Computed values

Crystal, Symmetry, Case, Theory, Result
PdBi2O4, P4/ncc, "(001) surface, PdO4 termination above 4 Bi", DFT (r2SCAN), "shift of the outer O atoms toward the vacuum, relative to the slab midplane -0.20 Å; shift of the outer Pd atoms toward the vacuum, relative to the slab midplane -0.08 Å"
InAg2Y, Fm-3m, "(110) surface, InAg2Y termination above InAg2Y", DFT (r2SCAN), "shift of the outer Y atoms toward the vacuum, relative to the slab midplane 0.05 Å; shift of the outer Ag atoms toward the vacuum, relative to the slab midplane 0.04 Å; shift of the outer In atoms toward the vacuum, relative to the slab midplane -0.04 Å"
Zr8Si, I4/mmm, "(101) surface, ending in half a plane of Zr2Si over 3 Zr", DFT (r2SCAN), "shift of the outer Zr atoms toward the vacuum, relative to the slab midplane -0.20 Å; shift of the outer Si atoms toward the vacuum, relative to the slab midplane -0.33 Å"
Zn2SrBa2Ge2, R-3m, "(0001) surface, Ba termination above ZnGe", r2SCAN+rVV10, "shift of the outer Ba atoms toward the vacuum, relative to the slab midplane -0.03 Å"
Mn3O4, I41/amd, "(001) surface, ending in half a plane of Mn over Mn2O4", r2SCAN+U, "shift of the outer Mn atoms toward the vacuum, relative to the slab midplane -0.90 Å"
Cr2N, P-31m, "(11-21) surface, half a layer of N termination above 3 Cr", DFT (r2SCAN), "shift of the outer N atoms toward the vacuum, relative to the slab midplane -0.25 Å"
Sn3AgZr5, P6_3/mcm, "(10-10) surface, Sn termination above Zr", DFT (r2SCAN), "shift of the outer Sn atoms toward the vacuum, relative to the slab midplane 0.04 Å"
BiLaO4, C2/c, "(021) surface, half a layer of O termination above O, half a layer of O and O", DFT (r2SCAN), "shift of the outer O atoms toward the vacuum, relative to the slab midplane -1.22 Å"
SnS, P2_12_12_1, "(010) surface, half a layer of Sn termination above Sn", r2SCAN+rVV10, "shift of the outer Sn atoms toward the vacuum, relative to the slab midplane -0.13 Å"
GaBr2, Pnna, "(101) surface, Ga termination above Br", r2SCAN+rVV10, "shift of the outer Ga atoms toward the vacuum, relative to the slab midplane -0.22 Å"
AgNi(CO3)2, C2/c, "(110) surface, ending in half a plane of O over half a plane of O and C", r2SCAN+U, "shift of the outer O atoms toward the vacuum, relative to the slab midplane -0.30 Å"
Sc4O5, I4/m, "(101) surface, O termination above Sc, O and Sc", DFT (r2SCAN), "shift of the outer O atoms toward the vacuum, relative to the slab midplane -0.17 Å"
Sc3RuZn2, P4/mmm, "(101) surface, ending in ScZn over ScRu", DFT (r2SCAN), "shift of the outer Zn atoms toward the vacuum, relative to the slab midplane 0.12 Å; shift of the outer Sc atoms toward the vacuum, relative to the slab midplane -0.03 Å"
Mo6NaCl13, P-1, "(01-1) surface, Na (out of NaCl) termination above Cl (out of NaCl) and Cl", r2SCAN+U+rVV10, "shift of the outer Na atoms toward the vacuum, relative to the slab midplane -0.91 Å"
AuEu2Ge3, Fmmm, "(111) surface, AuGe termination above 2 Eu", DFT (r2SCAN), "shift of the outer Ge atoms toward the vacuum, relative to the slab midplane -0.08 Å; shift of the outer Au atoms toward the vacuum, relative to the slab midplane -0.37 Å"
hexagonal CoSe, -, "(10-11) surface, half a layer of Co termination above Se", DFT (r2SCAN), "shift of the outer Co atoms toward the vacuum, relative to the slab midplane -2.32 Å"
Bi2BaO6, Fddd, "(111) surface, O termination above Ba", DFT (r2SCAN), "shift of the outer O atoms toward the vacuum, relative to the slab midplane -0.13 Å"
GaCaBaF7, P2/c, "(001) surface, 3 F termination above Ba", DFT (r2SCAN), "shift of the outer F atoms toward the vacuum, relative to the slab midplane -0.03 Å"
In4PdCa, Cmcm, "(112) surface, In termination above Pd", DFT (r2SCAN), "shift of the outer In atoms toward the vacuum, relative to the slab midplane 0.03 Å"
LaAg2Si2, I4/mmm, "(112) surface, ending in Si over LaAg2", DFT (r2SCAN), "shift of the outer Si atoms toward the vacuum, relative to the slab midplane 0.01 Å"
YRuB2, Pnma, "(001) surface, ending in Ru over Y", DFT (r2SCAN), "shift of the outer Ru atoms toward the vacuum, relative to the slab midplane -0.23 Å"
SrSi6, Cmcm, "(001) surface, half a layer of Sr termination above Si", DFT (r2SCAN), "shift of the outer Sr atoms toward the vacuum, relative to the slab midplane -0.10 Å"
Bi2Sr3O, Cmcm, "(150) surface, O termination above Bi", r2SCAN+rVV10, "shift of the outer O atoms toward the vacuum, relative to the slab midplane -0.29 Å"
Cr3Si-type V3As, -, "(100) surface, half a layer of V termination above V2As", DFT (r2SCAN), "shift of the outer V atoms toward the vacuum, relative to the slab midplane -0.14 Å"